HISS run on ordered Sn0.2Ge0.6Si0.2 (space group #8), neutral Ge-on-Si antisite (Ge_Si) (site 2 of 2), 30-atom simulation cell finished: density of states within about 0.4 eV of the Fermi level = 0.015 states/eV per atom
hybrid DFT (HSE06) run on ordered AlP0.25Sb0.75 (space group #160) finished: calculated widest gap near the Fermi level = 0.954 eV, calculated gap between filled and empty levels = 0.954 eV
r2SCAN+rVV10 run on Hf2Ti3N4 (space group P-3m1), Zr substituting for Ti (3-fold site), 1 in 12 finished: density of states within about 0.4 eV of the Fermi level = 0.441 states/eV per atom
DFT (PBEsol) run on Y6CoSb2 (space group P-62m) finished: formation energy = -0.6 eV per atom